| Formula | Symmetry | Case | Method | Result |
|---|---|---|---|---|
| SrPt2GaGe | P4/nmm | (100) surface, 6.5 Å film | r2SCAN | calculated bandgap energy 0.00 eV |
| LaBrI2 | #11 | - | HSE06 | cell length a 8.328 Å; lattice parameter b 4.617 Å; lattice parameter c 8.585 Å; density 5.292 g cm⁻³; mean nearest-neighbour (NN) spacing 3.197 Å; conventional unit cell angle β 116.0 deg |
| Pb3S2Se(100) slab | #11 | 14.6-Å-thick slab | WC | VBM depth below vacuum 4.53 eV |
| Cu3KSe2 | #12 | neutral selenium vacancy (VSe) (4-fold site), 36-atom cell, μi = μi(pure element) | r2SCAN | E_form 2.09 eV |